formula, space group, system, method, remark, result
Br6ErMgRb, P312, -, r²SCAN+rVV10, -, energy of formation -1.96 eV/atom
CdNiO6Pd2, Cmmm, temperature: 300, r²SCAN+U, -, lattice thermal conductivity in its best direction at 300 K by the Boltzmann equation in r2SCAN+U 40.59 W/(m K); mean lattice thermal conductivity with one isotope of each element at 300 K by the Boltzmann equation in r2SCAN+U 35.21 W/(m K); share of the heat-carrying phonons' scattering that is by four-phonon collisions at 300 K by the Boltzmann equation in r2SCAN+U 7.2 %; free path beyond which half of the heat is carried at 300 K by the Boltzmann equation in r2SCAN+U 202.0 nm; lattice thermal conductivity along a at 300 K by the Boltzmann equation in r2SCAN+U 31.51 W/(m K); lattice thermal conductivity along b at 300 K by the Boltzmann equation in r2SCAN+U 29.44 W/(m K)
C14 Be2V, P6_3/mmc, -, r2SCAN, the magnetic order is undecided, net moment 0.00 μB/atom
Cs2Cu2TiSe4, P42/mcm, -, r²SCAN+rVV10, -, energy of formation -1.15 eV/atom
Al6Mn2Sb6Te3Zn, R3, -, r²SCAN+rVV10, -, computed band gap 1.54 eV
Pd3Pt4Ti, I4/mmm, -, r2SCAN, -, bulk modulus 227 GPa
barium monoxide (BaO), P6_3/mmc, -, HSE06, -, volume 24.7 Å³/atom
B3BiC3PtSc2, R3, temperature: 300, r2SCAN, -, lattice thermal conductivity along c at 300 K by the Boltzmann equation in r2SCAN 3.84 W/(m K)
Cs2BrCl5, P21/m, -, r²SCAN+rVV10, -, energy of formation -1.33 eV/atom
BeLiP, R3m, -, r2SCAN, -, energy of formation -0.59 eV/atom
AlGdO6Te, P312, temperature: 300, "Boltzmann equation in PET-OMat, on a structure that the potential relaxed and DFT didn't", -, "mean lattice thermal conductivity at 300 K by the Boltzmann equation in a learned potential 8.11 W/(m K); lattice thermal conductivity in its best direction at 300 K by the Boltzmann equation in a learned potential 8.62 W/(m K); lattice thermal conductivity in its worst direction at 300 K by the Boltzmann equation in a learned potential 7.08 W/(m K); ratio of the best direction's lattice thermal conductivity to the worst's at 300 K by the Boltzmann equation in a learned potential 1.22; mean lattice thermal conductivity with one isotope of each element at 300 K by the Boltzmann equation in a learned potential 8.22 W/(m K); mean width of the phonons, as a share of their frequency, at 300 K by the Boltzmann equation in a learned potential 1.09 %"
Br5CsSn2, I4/mcm, -, r²SCAN+rVV10, -, density 4.74 g/cm³; cohesive energy 3.07 eV/atom
ordered MgHf0.5Ti0.5N2, R-3m, -, PBEsol, -, bulk modulus 200 GPa
Li2MgNiO4, P2/c, -, r2SCAN, -, shear modulus 89 GPa; Young's modulus 216 GPa
(20-21)-oriented wurtzite indium(III) nitride surface, P6_3mc, -, r²SCAN+rVV10, -, surface energy 1.92 J/m2
H3I5Rb6Si, P3m1, -, r²SCAN+rVV10, -, net moment 0.00 μB/atom